Compound & Case & Theory & Remark & Result \\
\hline
tetragonal (P42/nmc) Hf0.5Zr0.5O2 with Y on 6.25% of the cation sites, Ga on 6.25% of the cation sites and compensating vacancies on 3.12% of the O sites & stress-free, one quasi-random Hf14Zr14Y2Ga2O62 cell & HSE06 & not checked against measurements; the tetragonal cell is distorted, and is tetragonal only on average & min(a$_{pc}$, b$_{pc}$, c$_{pc}$) 5.081 angstrom; intermediate pseudo-cubic cell parameter 5.095 angstrom; long-axis lattice parameter of the pseudocubic cell 5.161 angstrom \\
helium–lutetium neutral-atom pair in isolation & lowest state found, impact parameter b = 0, vs. E$_{cm}$ & scalar-relativistic Hartree-Fock & not checked against measurements & closest-approach distance at 1 eV 1.855 angstrom; closest-approach distance at 3 eV 1.536 angstrom; closest-approach distance at 10 eV 1.229 angstrom; closest-approach distance at 30 eV 0.945 angstrom; closest-approach distance at 100 eV 0.662 angstrom; closest-approach distance at 300 eV 0.4653 angstrom \\